First-principles data

According to r²SCAN+rVV10, the reaction O-H* + SiH3(nBu) → O-SiH2(nBu)* + H2 (SiH3(nBu) = butylsilane) on methyl-terminated amorphous SiO2 with residual OH (2.8 Si-CH3 and 1.4 OH per nm²), a model of SiOCH (1.45 nm² surface unit cell) (remark: this method missed its lab check on barriers; one patch of a glass that a learned potential made; the slab may have a lower form) has an activation barrier from the adsorbed state of 1.58 eV and an ETS relative to the separated reactants of 0.98 eV.
At the ωB97M-V//r²SCAN+rVV10 level, the reaction GeCl4(g) + H* → GeCl3* + HCl(g) (exchange with a surface group; the two bonds swap partners) at a surface Si atom on hydrogen-terminated Si(001)-2×1 surface (surface cell area 2.36 nm²) (remark: not checked against measurements) shows an activation energy from the adsorbed state of 1.84 eV, an ETS relative to separated reactants of 1.42 eV, a reverse reaction barrier relative to the adsorbed product state of 1.90 eV and an energetic span of the reaction path, desorption included (largest rise from any state to a later one) of 1.84 eV.